{"compound": "SnGe", "space_group": "P63mc, No. 186", "system": "under biaxial strain of -1.2% in the (11-20) plane", "method": "DFT-PBE", "strain normal to the (11-20) plane [%]": 0.660}
{"compound": "Pb2HfZrO6", "space_group": "R3m, No. 160", "system": "under biaxial strain of +2.4% in the (11-20) plane", "method": "DFT-PBE", "strain normal to the (11-20) plane [%]": -1.724}